[r2SCAN+rVV10] non-polar orthorhombic (Pbcn) Hf0.75Zr0.25O2 with Ti on 6.25% of the cation sites, stress-free, one quasi-random Hf23Zr7Ti2O64 cell: effective coordination of O atoms = 2.9, average bond length of O = 2.074 angstrom
[DFT-LDA] a bilayer of HfSSe (Se-Hf-S from the bottom) on GaSe midway between AbbA BcA and AbbA CaB stacking, sites lettered from the bottom, anions in capitals, strained to a common lattice (remark: not checked against measurements): E_rel vs. AbbA BcA stacking = 22.79 meV per unit cell, van der Waals gap (distance between facing atomic planes) = 3.146 angstrom, potential step (top vacuum minus bottom vacuum) = -4.1 mV
[BEEF-vdW on rescaled rev-vdW-DF2 geometries] outward hopping of F atoms at the Al-terminated (001) facet of θ-CuAl2, the most weakly bound atom of an adsorbed layer of 9.6 F atoms/nm² (7 per cell), with the others left on the surface, from its most stable site up to 2.15 Å deep to that on the surface (remark: not checked against measurements; the layer reconstructs the surface, and other reconstructions may be lower; a whole plane shifted sideways, so it may depend on the slab's size; metastable, as a structure with a displaced host atom lies lower; the saddle leads to a state with a displaced host atom): overall activation barrier Ea (not ZPE-corrected) = 0.34 eV
[r2SCAN meta-GGA] AlAs, carbon interstitial migration, path: the lowest for long-range travel, charge -2 (remark: not checked against measurements): diffusion energy barrier = 0.92 eV
[r2SCAN + harmonic transition-state theory] model 2 of the SiO2/Si(001) interface, Si dangling bond (backed by three Si, a centre of the Pb family) near the interface, 1.1 Å into the Si from interface 1, total charge -1, reaction: Si-H → H in one of that atom's back bonds (remark: one path at one site in one model; a carrier stays in the bands, so the reacting atoms have another charge; only H's modes are counted, with one too many at the saddle; no tunnelling; the same calculation in HSE06 missed its lab check): forward H/D kinetic isotope effect at 125 °C = 1.2, forward H/D kinetic isotope effect at 400 °C = 1.1, reverse H/D kinetic isotope effect at 125 °C = 0.9, reverse H/D kinetic isotope effect at 400 °C = 1.0
[BEEF-vdW on rev-vdW-DF2 geometries] bare Ti(0001) surface, ordered monolayer of the phosphonic acid C4H11O3P (R-PO(OH)2 → RPO3H* + ½ H2, R = butyl), 3.85 molecules per nm², 2 per cell (remark: this kind of calculation missed its lab check; r2SCAN+rVV10's magnetism here may be an artefact; such changes were mostly too negative; without spin, though the layer may be magnetic): overlayer-induced change in work function ΔW = -1.92 eV
[r2SCAN+rVV10] free-standing (001) slab of polar orthorhombic (Pca21) HfO2 with 6 cation layers, polar axis c, 1×2 cell, with 2 × (OH⁻ added on the positive face and H⁺ added on the negative face), doped with 1 N for O and 1 F for O per 52 Å² cell, dopants in the outermost cation layer at the polarization's positive face (remark: not checked against measurements; includes a lasting rearrangement of the host): d_min(F–N) = 2.93 angstrom, avg. bond-vector change (far from dopants) = 0.00 angstrom
[PBEsol ΔSCF on r2SCAN geometries] zinc-blende GaP [F-43m], Te on P's site, charge +1, atom: Ga with 3 P at 2.33 Å and 1 Te at 2.64 Å, 2.6 Å from the defect (remark: such values missed their lab check, which had only other elements; one k-point can split like atoms by about 0.3 eV): Ga 2p binding energy shift with respect to the pristine bulk = 0.49 eV
[LAK on r2SCAN geometries] a-In–Ga–Zn–O with cation ratio In:Ga:Zn = 5:1:3, Zn atom (bonded to 5 O; 3.91 Å from the defect) at two interstitial H from a split H2 (charge 0; as one H on metal and a hydroxyl; the metals nearest to either H are Zn at 1.7 Å, Zn at 2.0 Å, In at 2.5 Å, In at 2.6 Å and In at 2.6 Å) (remark: such values missed their lab check; a learned potential made the glass): electric quadrupole interaction constant C_Q(⁶⁷Zn) = 12.5 MHz
[harmonic transition-state theory on r2SCAN+rVV10//rev-vdW-DF2] elementary step SiH2I2* → SiHI2* + H* on the Si termination of C54-TiSi2(111) at 8.8 nm⁻² Si precoverage, 1.36 nm² cell (remark: the same calculation in rev-vdW-DF2 missed its lab check on clean surfaces' barriers): lg(k_fwd/s⁻¹) at 200 °C = 4.2, lg(k_fwd/s⁻¹) at 300 °C = 5.7, lg(k_fwd/s⁻¹) at 400 °C = 6.8, log10 of the reverse rate coefficient in s⁻¹ per surface site at 300 °C, for unit coverages of the reacting species = -1.0, log10 of the reaction probability per gas-surface collision at 300 °C = -6.8
[r2SCAN + T-matrix and Boltzmann transport] c-BAs, W_i center, neutral, 1e20 defects/cm³ (remark: this method missed its lab check; rough, as a distortion around the defect is nearly unstable): 200 K lattice thermal conductivity = 93.8 W/(m K), 400 K lattice thermal conductivity = 61.6 W/(m K), 600 K lattice thermal conductivity = 50.1 W/(m K)
[r2SCAN meta-GGA] amorphous InGaO_x (In/Ga = 3/1), In atom (bonded to 6 O; 3.59 Å from the defect) at an O vacancy (charge +2; the missing O was bonded to 2 In and 2 Ga; nearest metals Ga at 2.0 Å, Ga at 2.1 Å, In at 2.6 Å, In at 2.7 Å and In at 3.6 Å) (remark: such values missed their lab check, which had only other elements; a learned potential made the glass; the sign means little, as η is near 1): ¹¹⁵In quadrupolar coupling constant C_Q = -128 MHz, η (EFG) = 0.92
[DD-PBE0 on HSE06 geometries] rutile GeO2 [P42/mnm], Mo on Ge's site, charge +1, spin 1/2, about D2h symmetry, nucleus: Ge with 6 O at 1.85 to 1.92 Å, 2.94 Å from the atom with the most spin, mean of 2 alike: atomic spin population (Voronoi partitioning) = 0.016 electrons
[HSE06 (relaxed in HSE06) + transition-state theory with r2SCAN prefactors] an O vacancy in amorphous In-Al-Zn oxide (In:Al:Zn = 3:1:2), mean over sites (remark: a learned potential made the glass; not checked against measurements; leaves out hops that are too fast for the theory, which lowers the mean): log10(k/s⁻¹) for the lowest-barrier vacancy jump at 400 °C, q = +2 = 8.0
[PBEsol ΔSCF on r2SCAN+rVV10 geometries] adsorbate-free β-Ga2O3(010), N atom (bonded to 2 C and Hf, and to Ga of the surface; N-C 1.47 to 1.48 Å, N-Hf 2.51 Å, N-surface Ga 1.94 Å; one of 2 alike) of intact adsorbed HfCp(NMe2)3, coverage 0.73 per nm² (remark: not checked against measurements; the surface is metastable, as it has a lower form; partly dissociated, with a bond stretched by over 18%; a bond of the surface opens): nitrogen 1s core-electron binding-energy shift relative to N bonded to 2 C and Hf in gaseous HfCp(NMe2)3, averaged over 3 such atoms = 1.49 eV
[r2SCAN meta-GGA] a-In–Ga–Zn–O with cation ratio In:Ga:Zn = 2:1:3, O atom (bonded to 1 In and 4 Zn; 3.57 Å from the defect) at interstitial H (charge -1; as H on metal; nearest metals Zn at 1.7 Å, In at 1.8 Å, Zn at 2.7 Å, Zn at 2.8 Å and Zn at 3.0 Å) (remark: such values missed their lab check; a learned potential made the glass; usually not the lowest form at this charge; includes a lasting rearrangement of the glass): electric quadrupole coupling constant C_Q of the O-17 nucleus = -1.85 MHz, η (EFG) = 0.52